Calculated properties

Formula, Method, Remark, Gate dielectric density [g/cm3], ion-clamped dielectric constant of the insulator
Al0.8Ge0.2O1.6 on a GaN substrate, r2SCAN, a learned potential made the glass, 3.21, 2.69